Simulation summary

formula  case  functional  total spin moment M_s [μ_B]  calculated HOMO–LUMO gap at the Γ point in a periodic sheet of 84 atoms [eV]
single O2 molecule on a pristine freestanding hexagonal SiO2 bilayer  at the vdW adsorption minimum  HSE06-D3(BJ) on r2SCAN+rVV10 geometries  2  5.24